Calculated properties

A C atom (in C2H6N; bonded to 3 H and N; one of 4 alike) of the adsorbed product of the step Ti(NMe2)3* → Ti(NMe2)2* + NMe2* (earlier: Ti(NMe2)4 dissociates at its bond to NMe2) on bare (110)-oriented tungsten surface (surface concentration Γ = 0.88 nm⁻²) was studied in PBEsol ΔSCF on r2SCAN+rVV10 geometries (remark: not checked against measurements; the product may have lower forms), where its core-level C 1s binding-energy shift (relative to C bonded to 3 H and N in gaseous Ti(NMe2)4, a mean over 8 such atoms, after adding the adsorbate-free surface's work function) equals -0.56 eV. The etch step (*N)2(*NH)GaBr → the surface without it + GaBr(g) (GaBr leaving; once the site has reacted with 1 HBr) on clean GaN(10-10) surface (0.99 nm² supercell) was studied in r2SCAN+rVV10 (remark: not checked against measurements), where its ΔE_rxn (to separated products) equals 6.65 eV and its energy required to desorb the volatile reaction product equals 3.17 eV. substitutional zinc (Zn_Hf) near the interface in an amorphous HfO2-on-InGa3Zn2O8 stack, both layers amorphous (d = 2.5 Å from interface 2 into a-HfO2, local coordination 6 × O) was studied in r²SCAN (remark: one site in one model; includes a wider rearrangement of the stack; involves a charge at which the stack's own anions bond to each other; not converged with the cell's size; the same calculation in HSE06 missed its lab check), where its effective Hubbard correlation energy U of the defect at charge +1 equals -0.75 eV, its effective Hubbard correlation energy U of the defect at charge 0 equals 1.29 eV and its effective Hubbard correlation energy U of the defect at charge -1 equals -0.79 eV. acidic Si–O hydrolysis (cluster: Si(OH)F2-OSiH3, model for: SiO2, etchant: aq. H3O⁺) (A-type (associative) path, +1 explicit H2O, 1 M etchant) was studied in ωB97M-V/SMD//B3LYP-D4 (remark: this method missed its lab check; with so few waters the separated reactants lie too high, so the etchant seems too reactive), where its electronic energy of the post-reaction complex with respect to the separated reactants equals -0.1 kJ/mol. RhAl (Pm-3m) (stretched along [111], otherwise unconstrained) was studied in RPBE (remark: past the first instability in r2SCAN), where its true tensile stress at 17.5% strain equals 18.4 GPa, its true tensile stress at 20% strain equals 18.7 GPa, its true tensile stress at 22.5% strain equals 18.8 GPa, its true tensile stress at 25% strain equals 18.8 GPa, its true tensile stress at 27.5% strain equals 18.7 GPa and its true tensile stress at 30% strain equals 18.3 GPa. Within PBEsol ΔSCF on r2SCAN+rVV10 geometries, a surface Ti atom (bonded to 8 Si, and to O of the adsorbate; level with the adsorbate-free surface's top heavy atom; one of 2 alike) beside intact adsorbed SO2 on pristine C54 TiSi2(001) (surface concentration Γ = 0.64 nm⁻²) (remark: its lab check passed, but had no case like this; the thin slab distorts; the surface is metastable, as it has a lower form; its calibration, in a metal, may not carry over; at best metastable, as a reacted form is lower) is found to have a binding energy of the Ti 2p3/2 photoemission line (zero at the Fermi level, calibrated using one measured line) of 453.87 eV. the bond-breaking step HCOOH* → HCOO* + hydrogen adatom on molybdenum (110) with a preadsorbed CO density of 7.1 nm⁻² (1.12 nm² surface supercell) was studied in optB88-vdW//rev-vdW-DF2 (remark: the same calculation in rev-vdW-DF2 missed its lab check on clean surfaces' barriers; the layer rearranges into a higher form than its reference, and a lower one may exist), where its ETS − EIS, with the adsorbed reactant as initial state equals 0.66 eV, its reverse barrier height, Eb,rev, from products at infinite separation on the surface equals 1.55 eV and its ETS(covered) − ETS(clean), both relative to the gas phase equals 0.14 eV. Within harmonic transition-state theory on rev-vdW-DF2, the reaction Ru(dmbd)(CO)3* → Ru(CO)3* + dmbd* on Ru(0001) precovered with 10.1 H per nm² (1.59 nm² cell, dmbd: 2,3-dimethylbutadiene) (remark: this method missed its lab check on clean surfaces' barriers; a ligand is bound by another atom than usual; the search may have missed a lower arrangement of the layer; a lower path may have been missed; only an estimate, as no saddle converged; may be too fast, as any rise to the separated fragments isn't counted) is found to have a log10 of the forward rate constant in s⁻¹ at 200 °C of 4.3, a log10 of the forward rate constant in s⁻¹ at 300 °C of 6.1 and a log10 of the forward rate constant in s⁻¹ at 400 °C of 7.4. Within transition-state theory on RPBE//r2SCAN+rVV10, the ligand transfer F* + SiHCl(CH3)2 → H* + SiFCl(CH3)2, which hands H to a top Al atom (originally bonded to 5 F) on α-AlF3(01-12), 5c site (surface unit cell of 1.92 nm²) (remark: r2SCAN+rVV10 missed its lab check on barriers; a lower path may exist) is found to have a log10 of the rate per empty site in s⁻¹ for gas-phase reactant at 1 Torr crossing the barrier at 150 °C of -28.3, a log10 of the rate per empty site in s⁻¹ for gas-phase reactant at 1 Torr crossing the barrier at 250 °C of -23.0 and a log10 of the rate per empty site in s⁻¹ for gas-phase reactant at 1 Torr crossing the barrier at 350 °C of -19.3. the aqueous cleavage of the Si-Si bond of SiF3-SiH2PH2 (a cluster model of phosphorus-doped silicon) by water (pure water, 3 explicit water molecules added, via the associative pathway) was studied in ωB97M-V/C-PCM//B3LYP-D4 (remark: this method missed its lab check), where its Gibbs free energy of the reactant complex relative to the separated reactants at 25 °C equals 23.3 kJ/mol, its activation free energy ΔG‡ from the isolated reactants to TS1 at 25 °C (H transfer with formation of the Si-O bond) equals 51.3 kJ/mol, its ΔG(INT) vs. separated reactants (adduct, 25 °C) equals 23.9 kJ/mol, its ΔG‡ measured from the separated reactants at 25 °C (TS2: Si–Si scission and H transfer) equals 101.6 kJ/mol and its Gibbs energy ΔG of the post-reactive complex relative to the reactants at infinite separation (25 °C) equals -88.9 kJ/mol. Within HSE06, V_O–Hf_La in hexagonal La2O3 (ground-state structure at each charge state q) (remark: an unsure charge correction; not checked against measurements) is found to have a trace of the relaxation volume tensor for q = +3, EF at the VBM of -2.3 Å3 and a defect relaxation volume in charge state +3 at EF = E_CBM of 0.2 Å3. RhCl(CO)2 adsorbed on Si-terminated MnP-type RhSi(011) (axes b < a < c) precovered with 12.6 Si per nm² (1.58 nm² cell) was studied in rev-vdW-DF2 (remark: the surface itself rearranges; an adsorbed state may be short-lived; it may split as it lands; the search may have missed a lower arrangement of the layer), where its sum of net atomic Bader charges over the adsorbate equals -1.04 e, its adsorption-induced work function shift Δφ equals 0.06 eV and its highest-frequency harmonic mode of the adsorbate equals 2012 cm^-1. substitutional P at the S site in a freestanding 2H-WS2 monolayer under a tensile biaxial strain of 2% was studied in r2SCAN+rVV10 with spin–orbit coupling (remark: such values missed their lab check), where its acceptor ionization energy (0/-1) equals 0.51 eV, its (0/-1) charge transition level below the CBM equals 0.92 eV and its position of the 0/-1 defect transition level relative to E_vac equals -5.28 eV. the protolytic ligand exchange Al(CH3CH(CH3)O)(CH3)(OH) + H2O → Al(CH3CH(CH3)O)(OH)2 + CH4 in the gas phase was studied in r2SCAN-D4//ωB97X-D3(BJ), where its molar reaction enthalpy ΔrH at T = 298 K equals -135.0 kJ/mol. the gas-phase dissociative ionization e⁻ + Pt(CO)2(NCMe) → Pt(CO)(NCMe) + CO⁺ + 2 e⁻ (NCMe: acetonitrile) was studied in r2SCAN-D4//ωB97X-D3(BJ) (remark: not checked against measurements), where its thermochemical reaction threshold ΔE(0 K) equals 14.85 eV. C bound to the Pt vacancy in PtAl2 (Fm-3m) (C coordinated by 8 Al) was studied in PBEsol on rescaled r2SCAN geometries (remark: not checked against measurements; the lowest interstitial has a host atom off its site, which may take a high barrier to reach; in the undisturbed crystal it would dissolve less, bind to vacancies more strongly and perhaps move faster), where its interstitial C–vacancy binding energy without zero-point correction (positive = attractive) equals 1.99 eV and its C–vacancy binding energy (relative to interstitial C, positive for attraction, with r2SCAN ZPE correction) equals 2.02 eV. Within RPBE ΔSCF on r2SCAN+rVV10 geometries, an N atom (in C6H14N; bonded to 2 C, and to 2 Co of the surface) of the adsorbed product of the step SiH3(NiPr2) → SiH3* + NiPr2* on bare (0001)-oriented cobalt surface (surface concentration Γ = 1.19 nm⁻²) (remark: its lab check passed, but had no case like this; the product may have lower forms) is found to have a binding energy of the N 1s photoemission line (zero at the Fermi level, calibrated using one measured line) of 397.69 eV. metastable Al-terminated θ-CuAl2(001)/N-terminated WC-type TaN(0001) coincidence interface with P substituting for Cu (most energetically favourable site, 1 impurity atom per 1.08 nm², cell matching 3:15, misorientation 15°, strain on TaN 0.1%/-3.7%) was studied in r²SCAN (remark: an idealized interface, with no sites tried inside the TaN; the clean interface may be only metastable; a lower structure may exist), where its shortest P–Cu interatomic distance involving the solute equals 2.30 Å, its shortest P–Al interatomic distance involving the solute equals 2.49 Å and its Voronoi volume of the P solute equals 15.3 Å3. An O atom (bonded to 4 In at 2.15 to 2.44 Å) in non-crystalline In-Ga oxide of metal composition In:Ga = 3:1 (melt-quench model no. 8, without defects) was studied in r2SCAN with semicore states (remark: such values missed their lab check; a learned potential made the glass; the sign means little, as η is near 1), where its C_Q (e²qQ/h) of ¹⁷O equals 2.60 MHz. Within HSE06, a Se_O center in beta-Ga2O3 (C2/m) (O sublattice position coordinated by 3 Ga atoms, mean separation 1.91 Å, total spin magnetization 1 μB (charge state +1), 0 μB (charge state 0)) (remark: one charge is never the lowest (negative U); such values missed their lab check) is found to have a free-to-bound emission linewidth at 0 K (electron capture in charge state +1) of 0.53 eV. SiH3SiH2 adsorbed on Ni-terminated δ-Ni2Si(100) (axes b < a < c) precovered with 22.9 Ni per nm² (1.05 nm² surface supercell) was studied in RPBE//rev-vdW-DF2 (remark: the same calculation in rev-vdW-DF2 missed its lab check on clean surfaces; a pose with a barely broken bond is lower; an adsorbed state may be short-lived), where its formation energy with SiH4(g) and H2(g) as reference states equals -1.89 eV. Within binary-encounter-Bethe (BEB) theory on G0W0 levels//ωB97X-D3(BJ), gaseous B(OiPr) (name: isopropoxoboron) (remark: not checked against measurements) is found to have a Maxwell-averaged electron ionisation rate coefficient ⟨σv⟩ at Te = 2 eV of 2.9e-16 m³/s, a Maxwell-averaged electron ionisation rate coefficient ⟨σv⟩ at Te = 3 eV of 2.2e-15 m³/s, a Maxwell-averaged electron ionisation rate coefficient ⟨σv⟩ at Te = 5 eV of 1.4e-14 m³/s and a Maxwell-averaged electron ionisation rate coefficient ⟨σv⟩ at Te = 10 eV of 7.6e-14 m³/s. Within r2SCAN ΔSCF on r2SCAN+rVV10 geometries, a surface O atom (bonded to 2 Al, and to Ga of the adsorbate; accepting an H bond from O; level with the adsorbate-free surface's top heavy atom) beside the adsorbed product of the step O-H* + GaEt3 → O-GaEt2* + C2H6 on hydroxylated α-Al2O3 (0001) facet with bridge-bonded OH at a surface concentration of 15.3/nm² (surface concentration Γ = 0.73 nm⁻²) (remark: its lab check passed, but had no case like this; the product may have lower forms) is found to have a XPS chemical shift of O 1s from the substrate component of -0.34 eV, a ΔBE_initial(O 1s) vs. substrate peak of -0.32 eV and a relaxation contribution to the O 1s chemical shift with respect to the substrate peak of -0.02 eV. Within PBEsol ΔSCF on r2SCAN+rVV10 geometries, a surface Y atom (bonded to 5 O, and to O of the adsorbate; 0.8 Å below the adsorbate-free surface's top heavy atom) beside reacted acetylacetone (enol) (split into C5H7O2 (on Y) and H (on O)) on clean (111) facet of bixbyite-structured Y2O3 (surface concentration Γ = 0.52 nm⁻²) (remark: its lab check passed, but had no case like this; other products may be lower; less sure for a transition metal in a compound) is found to have a XPS chemical shift of Y 3d5/2 from the substrate component of 0.33 eV. scandium interfacial diffusion at the coincidence-lattice interface of Rh(111) against O-terminated SiO2 α-quartz (0001) (periodic interface cell with 13:4 surface cells, 13.9° between the lattices, SiO2 strain -1.5% × -1.5%) was studied in PBEsol (remark: the same calculation in r2SCAN missed its lab check; an idealized interface; metastable, as the host can rebuild around the defect), where its diffusion barrier of the Sc_RhV_Rh pair along [-101] equals 2.18 eV, its diffusion barrier of the Sc_RhV_Rh pair along [1-21] equals 2.18 eV, its Em of the Sc interstitial/interstitialcy along [-101] equals 1.58 eV and its Em of the Sc interstitial/interstitialcy along [1-21] equals 1.58 eV. Within BEEF-vdW on rev-vdW-DF2 geometries, an ordered monolayer of the phosphonic acid C12H27O3P (R-PO(OH)2 → RPO3H* + ½ H2, R = dodecyl) on bare (111)-oriented nickel surface (3.21 × 10¹⁴ molecules/cm², 1 per cell) (remark: not checked against measurements; uncertain by about 0.2 μB) is found to have a coating-induced spin moment change of the ferromagnetic slab of 0.3 μB per molecule. Within DD-r2SCAN, O_i–O_i in beta-Si3N4 (N↑ − N↓ equivalent to 0 μB at q = 0 and 1 μB at q = -1, higher-lying local minimum at q = 0) (remark: such barriers missed their lab check, and real ones can be far lower) is found to have a Marcus-theory energy barrier to electron capture, initial charge 0 of 2.48 eV and a ΔEb for h⁺ capture (Marcus), initial charge state -1 of 0.16 eV. Within r²SCAN, interstitial H near the interface of HfSiO4 on Si(001) (7.9 Å into the Si from interface 2, the lower (001) face of Si against HfSiO4, bonded to 2 Si at charge +1, bonded to 1 Si at charge -1, Fermi level at the VBM of Si, against H2 molecules) (remark: one site in one model; not checked against measurements) is found to have a formation energy of the defect with charge q = +1 of 1.06 eV, a formation energy of the defect with charge q = 0 of 1.59 eV and a formation energy of the defect with charge q = -1 of 2.17 eV. the reaction SiH2Br2* → SiHBr2* + H* on Si-terminated hexagonal MoSi2(10-11) was studied in rev-vdW-DF2 (remark: not checked against measurements; the surface itself rearranges; a bond is so stretched that an adsorbate may be little more than its pieces), where its ΔrE for separately adsorbed species equals -1.10 eV. The etch step *TiBr2 + *Br → TiBr3(g) (the Ti is an adatom, and takes Br from the terrace) on Ti(0001) with 3.4×10¹⁴ Br/cm² on its terrace (surface unit cell of 1.19 nm²) was studied in r2SCAN+rVV10 (remark: not checked against measurements; r2SCAN+rVV10's magnetism here may be an artefact; the open-shell product is less sure), where its reaction energy including product desorption equals 5.17 eV and its desorption energy of the gaseous reaction product equals 5.06 eV. B_i migration in Pd2Si (P-62m) was studied in RPBE on rescaled r2SCAN geometries (remark: not checked against measurements), where its migration energy for three-dimensional diffusion excluding zero-point energy equals 1.10 eV and its migration energy Em for three-dimensional diffusion including r2SCAN ZPE equals 1.10 eV. Within HSE06 + one-dimensional multiphonon theory, a V_S center in zinc blende ZnS (F-43m) (spin-polarized, total moment 0 μB at charge state 0 and 1 μB at charge state -1) (remark: other routes probably dominate; such values missed their lab check badly, and real capture can be far faster) is found to have a direct multiphonon-emission cross section for conduction-band electron capture at 300 K, q = 0 of 4.5e-19 cm², a direct multiphonon-emission cross section for conduction-band electron capture at 150 K, q = 0 of 4.8e-20 cm², a direct multiphonon-emission cross section for conduction-band electron capture at 450 K, q = 0 of 8.7e-19 cm², a Cn (300 K, direct multiphonon capture, defect charge q = 0 before capture) of 1.2e-11 cm³/s and an activation energy of the electron capture cross-section near 300 K, charge state 0 of 0.06 eV.